{"compound": "amorphous Si3N4 with 4.3 NH2 and 4.3 NH per nm²", "system": "reaction N-H* + Ru(C6H6)(chd) → N-Ru(chd)(C6H6·H)* (Ru(C6H6)(chd) = (benzene)(1,3-cyclohexadiene)ruthenium), 1.16 nm² cell, gas at 10 Pa", "method": "transition-state theory on rev-vdW-DF2//r2SCAN+rVV10", "remark": "this method missed its lab check on sticking probabilities; a lower path may exist; its edge-sharing tetrahedra may be unusually reactive; one patch of a glass that a learned potential made; the slab has a lower form; with estimated vibrations", "log k (base 10, k in s⁻¹) for the surface reaction from the adsorbed state at 250 °C": -3.6}
{"compound": "N_O in low-density a-InGaZnO4 (5.24 g/cm³)", "system": "at an O site originally bonded to Ga at 1.84 Å, Ga at 1.84 Å, Zn at 2.04 Å", "method": "HISS", "remark": "a learned potential made the glass; not checked against measurements, and a related check on crystals missed; one site in one model", "incorporation energy of ½N2 into the O vacancy (initial charge 0, final charge -1, Fermi energy at the CBM, negative if exothermic) [eV]": -0.02, "incorporation energy of ½N2 into the O vacancy (initial charge +2, final charge -1, Fermi energy at the CBM, negative if exothermic) [eV]": -1.49}
{"compound": "H diffusion into the Al/Ni-terminated NiAl(110) surface", "system": "1.4 H atoms/nm², from its most stable site up to 2.15 Å deep to that 2.15 to 4.3 Å deep, no tunneling", "method": "RPBE + harmonic transition-state theory on rescaled rev-vdW-DF2 geometries and vibrations", "remark": "not checked against measurements", "lg(k/s⁻¹) at 200 °C": 6.7, "lg(k/s⁻¹) at 300 °C": 7.8, "lg(k/s⁻¹) at 400 °C": 8.6}
{"compound": "Rh self-diffusion along the Σ5 (001) twist grain boundary in fcc Rh", "method": "r2SCAN", "remark": "this method missed its lab check", "Rh vacancy formation energy [eV]": 1.28}
{"compound": "amorphous ternary oxide containing indium and gallium in a mole ratio of 1 to 2", "system": "Ga atom (bonded to 4 O; 3.60 Å from the defect) at an O vacancy holding two H (charge 0; as two H on metals; the missing O was bonded to 4 Ga; nearest metals Ga at 1.6 Å, Ga at 2.1 Å, Ga at 2.3 Å, Ga at 2.3 Å and Ga at 3.2 Å)", "method": "LAK on r2SCAN geometries", "remark": "such values missed their lab check; a learned potential made the glass", "⁷¹Ga quadrupolar coupling constant C_Q [MHz]": 16.0}
{"compound": "reaction Ti(N(CH3)2)2Cl2(g) + Al(CH3)3(g) + 3/2 H2(g) → TiAl(s) + 2 CH3NCH2(g) + 3 CH4(g) + 2 HCl(g)", "method": "ωB97M(2) with measured sublimation enthalpies and rev-vdW-DF2's formation energy of the solid", "remark": "the same calculation in ωB97M-V missed its lab check", "ΔH_rxn(298 K) [eV]": 2.94}
{"compound": "tetragonal P42/nmc HfO2 with Fe substituting 18.8% of the cation sites and charge-compensating vacancies on 4.69% of the O sites", "system": "stress-free, one quasi-random Hf26Fe6O61 cell", "method": "r2SCAN+rVV10", "remark": "this method missed its lab check; the tetragonal cell is distorted, and is tetragonal only on average", "ΔE relative to the polar Pca2_1 phase [meV per formula unit]": -19.4}
{"compound": "ionizing collision of an electron with a free PdH2 molecule producing PdH + H⁺ + 2e", "method": "r2SCAN-D4//ωB97X-D3(BJ)", "remark": "not checked against measurements; a species has a lower, rearranged form", "Eth (thermochemical, 0 K) [eV]": 14.96}